DFT results

(100) surface of β-ZrF4, ligand transfer F* + TiCl4 → Cl* + TiFCl3, which hands Cl to a top Zr atom (originally bonded to 6 F), cell area 1.54 nm² | RPBE//r2SCAN+rVV10 (remark: r2SCAN+rVV10 missed its lab check on barriers; a higher saddle may lie on the way; a lower path may exist; the saddle may be that of another motion) | intrinsic barrier from the adsorbed state 0.28 eV | transition-state energy vs. reactants at infinite separation 1.04 eV | reverse barrier height referenced to the adsorbed products 0.03 eV | maximum energy climb along the path through desorption, from any state to a later one 1.04 eV
anatase (titanium(IV) oxide), Cl interstitial defect | r2SCAN with HSE06 band edges (remark: a lower state may be missing; a further charge may be stable) | max. stable charge state q 3 e | lowest stable charge state -1 e
SiH3N(C(CH3)(NCH(CH3)2))(CH(CH3)2) adsorbed on Co/Si-terminated CoSi(100) | rev-vdW-DF2 (remark: some starts fell apart, so it may be short-lived) | maximum C-N bond length within the adsorbate 1.54 Å | r(N–Si) within the adsorbate 1.93 Å | maximum Si-H bond length within the adsorbate 1.82 Å
gas-phase abstraction pathway from PtF6 + SiH3 to PtF5 + SiH3F | ωB97X-D3(BJ) | length of the first reactant's platinum–fluorine bond undergoing reaction 1.82 Å | Mayer bond order of the first reactant's reacting platinum–fluorine bond 0.93 | Pt Hirshfeld charge (first reactant) 1.05 e
Al on the Hf sublattice paired with a missing O atom at the 180° ferroelectric domain wall on (100) in polar orthorhombic (Pca2₁) Hf0.5Zr0.5O2, with the tetragonal pattern reversed and the polar layers in register, cations ordered in planes that alternate along c, charge +1, defect at (0, 0, 0) and (0.25, -0.25, 0.25) of the non-polar parent's cell, 3-fold O site, one defect per 51 Å² of wall, wall moving with oxygen crossing the cation plane | r2SCAN+rVV10 (remark: not checked against measurements) | energy barrier for moving the defect-free domain wall over the same wall area 0.112 eV
amorphous InGaZnO4 (cooled at 270 K/ps), O atom (bonded to 2 Ga and 1 Zn; 2.50 Å from the defect) at an O vacancy (charge 0; the missing O was bonded to 2 In, 1 Ga and 1 Zn; nearest metals Zn at 1.8 Å, In at 1.9 Å, In at 2.7 Å, Ga at 3.3 Å and Ga at 3.5 Å) | HSE06 on r2SCAN geometries (remark: such values missed their lab check; a learned potential made the glass; includes a lasting rearrangement of the glass) | ¹⁷O NMR quadrupolar coupling parameter C_Q 5.10 MHz
amorphous indium gallium zinc oxide with an atomic ratio of In:Ga:Zn = 1:4:1, Zn atom (bonded to 4 O; 3.03 Å from the defect) at an O vacancy holding two H (charge +2; as one H on metal and a hydroxyl; the missing O was bonded to 1 In and 2 Ga; nearest metals Ga at 1.6 Å, Ga at 2.0 Å, In at 2.6 Å, Ga at 3.2 Å and Ga at 3.3 Å) | r²SCAN (remark: not checked against measurements; a learned potential made the glass; without the cell's charged background, about 0.2 eV higher per unit of positive charge; with the core hole its sign may differ) | Zn 1s binding energy shift without final-state effects, relative to the Zn average in the defect-free film 0.37 eV | initial-state Zn 1s core-level binding energy shift relative to the same atom in the defect-free structure -0.01 eV
the gas-phase dissociation Mo(NtBu)Br2⁺ → MoBr2⁺ + NtBu | ωB97M-V//ωB97X-D3(BJ) (remark: not checked against measurements) | dissociation energy (T = 0 K) 5.44 eV
gas-phase DEA reaction MoOClBr + e⁻ → MoOBr + Cl⁻ | CCSD(T)//ωB97X-D3(BJ) (remark: not checked against measurements; some of this molecule's thresholds have a large triples correction) | 0 K thermochemical threshold energy 0.84 eV
bare (0001)-oriented ruthenium surface, ordered monolayer of the carboxylic acid C5H10O2 (R-COOH → RCOO* + ½ H2, R = butyl) | r2SCAN+rVV10 on rev-vdW-DF2 geometries (remark: this kind of calculation missed its lab check) | surface coverage that minimizes the energy per molecule (out of 3.97, 4.54 and 5.29) 4.54 molecules/nm²
the aqueous cleavage of the Si-Si bond of SiH(OH)-SiH2 in the ring SiH(OH)(SiH2)4 (a cluster model of amorphous silicon) by HF, 3 further explicit waters, etchant at 1 mol/L, associative path | LC-ωPBE-D3(BJ)/SMD//B3LYP-D4 (remark: this method missed its lab check) | activation free energy at 25 °C (largest rise from the reactants or any earlier minimum) 87.3 kJ mol⁻¹ | log10 k (Eyring, per bond, k in s⁻¹, 25 °C, 1 M etchant) -2.5
Ag (space group Fm-3m), free-standing 1.9 nm thick (111) film, 8 atomic layers, 300 K, current along [10-1] | r²SCAN (remark: not checked against measurements) | ballistic conductance normalised to width 22.0 G₀/nm | area-specific ballistic conductance G_bal/A 0.900 ×10¹⁵ S/m² | per-area ballistic conductance ratio (G/A)/(G/A)_bulk 0.992 | σ/σ_bulk in the constant relaxation time approximation with τ = τ_bulk 0.952
F at the asymmetric 52.2° grain boundary (3 -4 0)/(2 -11 10) (Σ75) in fcc Cu, lowest arrangement found, 2.09 solute atoms per nm² | PBEsol (remark: not checked against measurements) | average segregation energy per solute atom (reference: most stable site in bulk Cu, negative if bound) -1.28 eV
Cu2O(100) with 5.6 bridging OH/nm² (model of native copper oxide), reaction OH* + H2 → H* + H2O, lateral cell area 1.43 nm², under 10 Pa of gas | transition-state theory on HSE06-D3(BJ)//r2SCAN+rVV10 (remark: r2SCAN+rVV10 missed its lab check on barriers) | log10(r_net / s⁻¹) per site at 150 °C, competing reactions neglected -8.8 | log10(r_net / s⁻¹) per site at 250 °C, competing reactions neglected -6.5 | log10(r_net / s⁻¹) per site at 350 °C, competing reactions neglected -5.0 | log10(r_net / s⁻¹) per site at 450 °C, competing reactions neglected -3.8
gas-phase reaction Fe(CO)5 → Fe(CO)4 + CO | PBE0-D3(BJ) (remark: this method missed its lab check; a ground state's spin is unsure) | bond dissociation energy at 298 K (as an enthalpy) 157.1 kJ mol⁻¹ | entropy of reaction at 298 K and 1 bar 186 J/(mol K)
bare TiSi2(001) in the C54 phase, MoCl5 adsorbed on a full inhibitor layer of butanal (bound by butanal → C4H7O* + H*; 3.8 per nm²), supercell area of 1.57 nm² | transition-state theory on rev-vdW-DF2//r2SCAN+rVV10 (remark: not checked against measurements; the inhibitors move aside, over an unknown barrier; the slab has a lower form; with estimated vibrations) | activation energy for molecular desorption from the Arrhenius equation at 400 °C 2.35 eV | log10(k_des/s⁻¹) for molecular desorption at 250 °C -3.3 | log10(k_des/s⁻¹) for molecular desorption at 400 °C 1.7 | log10(k_des/s⁻¹) for molecular desorption at 550 °C 4.9
2H-MoS2 (space group P63/mmc), interstitial Cr | HSE06 (remark: this charge state isn't settled) | distance between Cr and its nearest neighbor S in the +2 charge state 2.42 Å | distance between Cr and its nearest neighbor S in the +1 charge state 2.47 Å | distance between Cr and its nearest neighbor S in the -2 charge state 2.45 Å
W (110), bare, reaction [C4H7O]* + Hf(MeCp)2Me(OMe) → Me* + [C4H7O]Hf(MeCp)2(OMe)* (Hf(MeCp)2Me(OMe) = methoxo(methyl)bis(methylcyclopentadienyl)hafnium) at a full inhibitor layer of butanal (bound by butanal → C4H7O* + ½ H2; 4.0 per nm²), lateral cell area 1.48 nm², under 10 Pa of gas | transition-state theory on optB88-vdW//r2SCAN+rVV10 (remark: not checked against measurements; a product has no bond to the surface, and might desorb; from a constrained structure, not a true saddle; with estimated vibrations) | log10(r_net / s⁻¹) per site at 150 °C, competing reactions neglected -25.1 | log10(r_net / s⁻¹) per site at 250 °C, competing reactions neglected -21.3 | log10(r_net / s⁻¹) per site at 350 °C, competing reactions neglected -18.7
dissociative electron ionisation of an isolated SO2(OH) molecule into SO2⁺, neutral OH and 2 outgoing electrons | CCSD(T)//ωB97X-D3(BJ) (remark: not checked against measurements) | 0 K thermochemical threshold energy 13.38 eV
antipolar orthorhombic (Pbca) HfO2 with Te on 6.25% of the cation sites, stress-free, one quasi-random Hf30Te2O64 cell | r2SCAN+rVV10 | Te effective coordination number 4.9 | mean Te bond length 2.095 Å | Hf effective coordination number 6.9 | mean Hf bond length 2.137 Å | O effective coordination number 3.4 | mean O bond length 2.133 Å
Al2Ti (space group Cmmm), interstitial Ti, with the a axis shorter than b | RPBE (remark: not checked against measurements) | effective energy of formation of the defect at 300 °C, stoichiometric crystal 3.83 eV
adsorbed HI on β-phase Mo2N(001) with a mixed Mo–N termination | detailed balance with unit sticking on r2SCAN+rVV10//rev-vdW-DF2 (remark: the same calculation in rev-vdW-DF2 missed its lab check on binding energies) | log10 of the thermal desorption rate constant k_des in s⁻¹ at 200 °C 5.9 | log10 of the thermal desorption rate constant k_des in s⁻¹ at 300 °C 7.4 | log10 of the thermal desorption rate constant k_des in s⁻¹ at 400 °C 8.4
the aqueous conversion of [VOCl(OH)(H2O)2] (distorted trigonal bipyramidal, doublet) to [VOCl(OH)(H2O)3] (octahedral, doublet), balanced by liquid water | LC-ωPBE-D3(BJ)/SMD//B3LYP-D4 with no outer waters (remark: not checked against measurements) | standard Gibbs energy change (ΔG°, 25 °C) 15.5 kJ mol⁻¹
BN (space group F-43m), in shear on (111) along [1-10], other stresses relaxed | r²SCAN | minimum B–N distance at maximum stress among atoms that are neighbors in the unstrained crystal 1.49 Å | d_max(B–N) at peak stress over pairs that are neighbors at zero strain 1.69 Å